DFT results

With r²SCAN, we obtain for Pt8Sn (No. 139) (biaxially strained by -1.6% in the (110) plane) a strain component in the direction normal to (110) of 2.315 %.
Calculations on W3Pd2 (No. 139) (biaxially strained by +2% in the (110) plane) with r²SCAN yield a strain component in the direction normal to (110) of -3.307 %.
Calculations on Ta3B2 (P4/mbm) (-1.5% biaxial strain in the (110) plane) with r²SCAN yield a strain component in the direction normal to (110) of 0.999 %.
With r²SCAN, we obtain for beta-PbO2 (P42/mnm) (+1% biaxial strain in the (110) plane) a strain component in the direction normal to (110) of -0.409 %.